Computed values

When BiGeSbO5 (space group Cc) is calculated with r2SCAN+rVV10, the theoretical density is 6.97 g cm⁻³, the E_compound − E_competing phases is 33 meV per atom and the cohesive energy of the solid is 4.53 eV per atom. We ran DFT (r2SCAN) on AgRb3 (space group P21/m) and found that its theoretical density is 2.29 g cm⁻³, its E_compound − E_competing phases is 43 meV per atom, its cohesive energy of the solid is 1.23 eV per atom and its density of states at the Fermi level is 0.53 per eV per atom. We ran DFT (r2SCAN) on PtIr2Ti12Si (space group Fm-3) and found that its theoretical density is 7.82 g cm⁻³, its E_compound − E_competing phases is 13 meV per atom, its cohesive energy of the solid is 5.65 eV per atom and its density of states at the Fermi level is 0.90 per eV per atom. When Ba2Mn3GaAs4 (space group C222) is calculated with DFT (r2SCAN), the theoretical density is 5.72 g cm⁻³, the E_compound − E_competing phases is 86 meV per atom, the cohesive energy of the solid is 3.67 eV per atom and the density of states at the Fermi level is 0.38 per eV per atom. We ran DFT (r2SCAN) on GaZnLiAs2 (space group P-4m2) and found that its theoretical density is 5.00 g cm⁻³, its E_compound − E_competing phases is 75 meV per atom and its cohesive energy of the solid is 2.81 eV per atom. We ran DFT (r2SCAN) on AlMo2Ge3 (space group P4mm) and found that its theoretical density is 8.06 g cm⁻³, its E_compound − E_competing phases is 42 meV per atom, its cohesive energy of the solid is 4.58 eV per atom and its density of states at the Fermi level is 0.43 per eV per atom. When BeP2N4 (space group R-3) is calculated with DFT (r2SCAN), the theoretical density is 3.25 g cm⁻³, the E_compound − E_competing phases is -111 meV per atom and the cohesive energy of the solid is 5.10 eV per atom. We ran DFT (r2SCAN) on AlGaYSi (space group Cmcm) and found that its theoretical density is 4.70 g cm⁻³, its E_compound − E_competing phases is 74 meV per atom, its cohesive energy of the solid is 4.28 eV per atom and its density of states at the Fermi level is 0.41 per eV per atom. We ran DFT (r2SCAN) on VCuK2Se2S2 (space group C2/c) and found that its theoretical density is 3.27 g cm⁻³, its E_compound − E_competing phases is 2 meV per atom and its cohesive energy of the solid is 3.78 eV per atom. We ran DFT (r2SCAN) on BaK4Rb (space group P-3m1) and found that its theoretical density is 1.35 g cm⁻³, its E_compound − E_competing phases is 30 meV per atom, its cohesive energy of the solid is 1.00 eV per atom and its density of states at the Fermi level is 0.72 per eV per atom. We ran DFT (r2SCAN) on LaSbSiO6 (space group P6322) and found that its theoretical density is 5.63 g cm⁻³, its E_compound − E_competing phases is 28 meV per atom and its cohesive energy of the solid is 5.83 eV per atom. When K2GeSb2 (space group Ibam) is calculated with r2SCAN+rVV10, the theoretical density is 3.60 g cm⁻³, the E_compound − E_competing phases is 60 meV per atom and the cohesive energy of the solid is 2.69 eV per atom. When MoO5S (space group P4/n) is calculated with r2SCAN+U, the theoretical density is 4.27 g cm⁻³ and the E_compound − E_competing phases is -75 meV per atom. We ran r2SCAN+rVV10 on Y2SeI2 (space group P-3m1) and found that its theoretical density is 5.42 g cm⁻³, its E_compound − E_competing phases is -43 meV per atom, its cohesive energy of the solid is 4.61 eV per atom and its density of states at the Fermi level is 0.32 per eV per atom. When Cs5Tl3Ni8Cr12O48 (space group P1) is calculated with r2SCAN+U, the theoretical density is 4.68 g cm⁻³ and the E_compound − E_competing phases is -3 meV per atom. When W3Si2 (space group I4/mmm) is calculated with DFT (r2SCAN), the theoretical density is 14.01 g cm⁻³, the E_compound − E_competing phases is 33 meV per atom, the cohesive energy of the solid is 6.81 eV per atom and the density of states at the Fermi level is 0.38 per eV per atom. We ran r2SCAN+rVV10 on SnS (space group R-3m) and found that its theoretical density is 4.79 g cm⁻³ and its cohesive energy of the solid is 3.69 eV per atom. As measured, SnS (Pnma) has a cohesive energy of 682 kJ/mol (heats of formation). As measured, SnS (herzenbergite, GeS type, Pnma) has a density of 5.197 g/cm³ (298 K, X-ray diffraction). When NiCsO2 (space group I-42d) is calculated with r2SCAN+U, the theoretical density is 5.27 g cm⁻³ and the E_compound − E_competing phases is 79 meV per atom. We ran DFT (r2SCAN) on V2FeNiGe2 (space group P-4m2) and found that its theoretical density is 7.25 g cm⁻³, its E_compound − E_competing phases is 42 meV per atom and its cohesive energy of the solid is 4.69 eV per atom. We ran r2SCAN+U on Pb4Bi3Fe2Cr3O16 (space group C2) and found that its theoretical density is 7.87 g cm⁻³ and its E_compound − E_competing phases is 86 meV per atom. We ran DFT (r2SCAN) on SiO2 (space group C2) and found that its theoretical density is 2.20 g cm⁻³ and its cohesive energy of the solid is 6.46 eV per atom. Experimentally, SiO2 (quartz, P3121) has a cohesive energy of 434 kcal/mol. Experimentally, SiO2 (γ-tridymite (orthorhombic)) has a density of 2.26 g/cm³ (293 K). We ran DFT (r2SCAN) on LiLuAl4C4 (space group P-3m1) and found that its theoretical density is 4.73 g cm⁻³, its E_compound − E_competing phases is 51 meV per atom and its cohesive energy of the solid is 5.42 eV per atom. We ran DFT (r2SCAN) on MoTaBa2O6 (space group P4/mmm) and found that its theoretical density is 7.87 g cm⁻³, its E_compound − E_competing phases is 24 meV per atom, its cohesive energy of the solid is 6.43 eV per atom and its density of states at the Fermi level is 0.12 per eV per atom. We ran DFT (r2SCAN) on Mg3SnN (space group Pm-3m) and found that its theoretical density is 4.12 g cm⁻³, its E_compound − E_competing phases is 91 meV per atom, its cohesive energy of the solid is 3.12 eV per atom and its density of states at the Fermi level is 0.58 per eV per atom. When Ga3Y5 (space group I4/mcm) is calculated with DFT (r2SCAN), the theoretical density is 5.24 g cm⁻³, the E_compound − E_competing phases is 10 meV per atom and the cohesive energy of the solid is 4.24 eV per atom. We ran DFT-PBEsol on Be4Hf3ScGe4 (space group P-6m2) and found that its theoretical density is 8.62 g cm⁻³, its E_compound − E_competing phases is -5 meV per atom and its density of states at the Fermi level is 0.23 per eV per atom. When Sn2Co20CrB6 (space group Fm-3m) is calculated with DFT (r2SCAN), the theoretical density is 8.75 g cm⁻³, the cohesive energy of the solid is 4.96 eV per atom and the density of states at the Fermi level is 0.842 per eV per atom. When SiP (space group P-3c1) is calculated with r2SCAN+rVV10, the theoretical density is 2.30 g cm⁻³, the E_compound − E_competing phases is 14 meV per atom and the cohesive energy of the solid is 4.34 eV per atom. As measured, SiP (Cmc21) has a density of 2.4 g/cm³ (powder). We ran DFT (r2SCAN) on V3N (space group Cmc21) and found that its theoretical density is 6.13 g cm⁻³, its E_compound − E_competing phases is 86 meV per atom, its cohesive energy of the solid is 5.44 eV per atom and its density of states at the Fermi level is 0.64 per eV per atom. When V3N (phase not stated) is measured, the density is 5.987 g/cm³ (X-ray density). We ran vdW-DF-cx on GaSe (space group Pnnm) and found that its theoretical density is 5.51 g cm⁻³ and its E_compound − E_competing phases is 80 meV per atom. Measurements on GaSe (hexagonal) find a density of 5.03 g/cm³ (300 K). We ran DFT-PBEsol on BeBaGe (space group P63/mmc) and found that its theoretical density is 5.07 g cm⁻³ and its density of states at the Fermi level is 0.42 per eV per atom. When Ta7YO19 (space group P-6c2) is calculated with DFT (r2SCAN), the theoretical density is 8.29 g cm⁻³, the E_compound − E_competing phases is -4 meV per atom and the cohesive energy of the solid is 7.41 eV per atom.